First-principles data

At the ωB97M-V/SMD//B3LYP-D4 with 12 explicit outer waters level, aqueous [CrF(OH)2(H2O)3] (octahedral, quartet) shows a net IAO charge on the outer-sphere waters of -0.02 e.

At the ωB97M-V/SMD//B3LYP-D4 with 12 explicit outer waters level, the aqueous species CrO$_2$Cl$_2$(OH)⁻ (trigonal-bipyramidal coordination, total spin 0) (remark: a species often fell apart among outer waters) shows a net IAO charge on the outer-sphere waters of -0.07 e.

According to ωB97M-V/SMD//B3LYP-D4 with 12 explicit outer waters, [AsCl$_3$(H$_2$O)] in aqueous solution (singlet seesaw complex) has a net IAO charge on the outer-sphere waters of 0.08 e.

At the ωB97M-V/SMD//B3LYP-D4 with 12 explicit outer waters level, the aqueous [ZrF(H$_2$O)$_7$]³⁺ ion (dodecahedral, S = 0) shows a net IAO charge on the outer-sphere waters of 0.96 e.

At the ωB97M-V/SMD//B3LYP-D4 with 12 explicit outer waters level, aqueous [SbCl3(OH)2]²⁻ (square pyramidal, singlet) (remark: a species often fell apart among outer waters) shows a net IAO charge on the outer-sphere waters of -0.48 e.

At the ωB97M-V/SMD//B3LYP-D4 with 12 explicit outer waters level, [Zr(H$_3$SiO$_4$)$_2$(OH)$_2$(H$_2$O)$_3$] in aqueous solution (pentagonal bipyramidal, singlet, ligand bound by 2 O, protonated at O ×6; ligand, in any protonation state: silicate) shows a net IAO charge on the outer-sphere waters of 0.16 e.

According to ωB97M-V/SMD//B3LYP-D4 with 12 explicit outer waters, [FeCl$_3$(OH)]²⁻ in aqueous solution (tetrahedral, quintet) has a net IAO charge on the outer-sphere waters of -0.49 e.

At the ωB97M-V/SMD//B3LYP-D4 with 12 explicit outer waters level, aqueous [SnF(H2O)3]⁺ (seesaw, singlet) shows a net IAO charge on the outer-sphere waters of 0.42 e.

According to ωB97M-V/SMD//B3LYP-D4 with 12 explicit outer waters, [WO$_2$Cl$_2$(H$_2$O)$_2$] in aqueous solution (singlet with an octahedral ligand arrangement) has a net IAO charge on the outer-sphere waters of 0.21 e.

According to ωB97M-V/SMD//B3LYP-D4 with 12 explicit outer waters, aqueous [Al(C6H5O3)(H2O)4]²⁺ (octahedral, singlet, ligand bound by 1 carbonyl O and 1 phenolic O; ligand, in any protonation state: maltolate) has a net IAO charge on the outer-sphere waters of 0.57 e.

According to ωB97M-V/SMD//B3LYP-D4 with 12 explicit outer waters, [Fe(NH$_3$)$_2$(OH)(H$_2$O)$_2$]⁺ in aqueous solution (trigonal bipyramidal, quintet) has a net IAO charge on the outer-sphere waters of 0.02 e.

According to ωB97M-V/SMD//B3LYP-D4 with 12 explicit outer waters, the aqueous species Ta(HPO$_4$)(OH)$_4$(H$_2$O)⁻ (octahedral, singlet, ligand bound by 1 phosphoryl O, protonated at phosphoryl O; ligand, in any protonation state: phosphate) has a net IAO charge on the outer-sphere waters of -0.21 e.

According to ωB97M-V/SMD//B3LYP-D4 with 12 explicit outer waters, [Si(H$_3$SiO$_4$)$_2$(OH)$_2$] in aqueous solution (tetrahedral, singlet, ligand bound by 2 O, protonated at O ×6; ligand, in any protonation state: silicate) has a net IAO charge on the outer-sphere waters of 0.33 e.

At the ωB97M-V/SMD//B3LYP-D4 with 12 explicit outer waters level, [NbO(C$_3$H$_2$O$_4$)(OH)(H$_2$O)$_2$] in aqueous solution (octahedral, singlet, ligand bound by 2 carboxyl O; ligand, in any protonation state: malonate) shows a net IAO charge on the outer-sphere waters of 0.21 e.

According to ωB97M-V/SMD//B3LYP-D4 with 12 explicit outer waters, [ZrF(OH)$_3$(H$_2$O)$_2$] in aqueous solution (singlet with an octahedral ligand arrangement) has a net IAO charge on the outer-sphere waters of 0.02 e.

According to ωB97M-V/SMD//B3LYP-D4 with 12 explicit outer waters, the aqueous [Mn(NH$_3$)$_4$(H$_2$O)$_2$]³⁺ ion (octahedral geometry, quintet state) has a net IAO charge on the outer-sphere waters of 0.53 e.

According to ωB97M-V/SMD//B3LYP-D4 with 12 explicit outer waters, aqueous [Ru(CH3O3S)(H2O)5]²⁺ (octahedral, doublet, ligand bound by 1 sulfuryl O; ligand, in any protonation state: methanesulfonate) has a net IAO charge on the outer-sphere waters of 0.73 e.

According to ωB97M-V/SMD//B3LYP-D4 with 12 explicit outer waters, aqueous [SbCl3(H2O)] (seesaw, singlet) has a net IAO charge on the outer-sphere waters of 0.09 e.

According to ωB97M-V/SMD//B3LYP-D4 with 12 explicit outer waters, aqueous [WO(O2)2(OH)(H2O)]⁻ (pentagonal bipyramidal, singlet, ligand bound by 4 O; ligand, in any protonation state: peroxide) has a net IAO charge on the outer-sphere waters of -0.21 e.

At the ωB97M-V/SMD//B3LYP-D4 with 12 explicit outer waters level, [In(SO$_4$)(OH)(H$_2$O)$_4$] in aqueous solution (octahedral, singlet, ligand bound by 1 sulfuryl O; ligand, in any protonation state: sulfate) shows a net IAO charge on the outer-sphere waters of 0.21 e.

At the ωB97M-V/SMD//B3LYP-D4 with 12 explicit outer waters level, [Ge(HO$_2$)$_2$(OH)$_2$(H$_2$O)] in aqueous solution (trigonal bipyramidal, singlet, ligand bound by 2 O, protonated at O ×2; ligand, in any protonation state: peroxide) shows a net IAO charge on the outer-sphere waters of 0.20 e.

According to ωB97M-V/SMD//B3LYP-D4 with 12 explicit outer waters, the aqueous species HfCl$_3$(OH)$_2$(H$_2$O)⁻ (singlet with an octahedral ligand arrangement) has a net IAO charge on the outer-sphere waters of -0.10 e.

According to ωB97M-V/SMD//B3LYP-D4 with 12 explicit outer waters, the aqueous [Ru(C$_2$H$_3$N$_3$)$_2$(H$_2$O)$_4$]³⁺ ion (octahedral, doublet, ligand bound by 2 ring N, protonated at ring N ×2; ligand, in any protonation state: 1,2,4-triazole) has a net IAO charge on the outer-sphere waters of 0.72 e.

At the ωB97M-V/SMD//B3LYP-D4 with 12 explicit outer waters level, aqueous [Au(NH3)(OH)(H2O)2]²⁺ (square planar, singlet) shows a net IAO charge on the outer-sphere waters of 0.61 e.